First-principles data

anatase TiO2 (I41/amd), Mn on Ti's site, charge +1, spin 2, about Cs symmetry, nucleus: Mn with 6 O at 1.84 to 1.94 Å, part of the defect and with the most spin / DD-PBE0 on HSE06 geometries (remark: not checked against measurements; a lower, rearranged state exists; a state with opposed spins is lower; the ground state is unsure) / nuclear quadrupole coupling constant of ⁵⁵Mn 8.72 MHz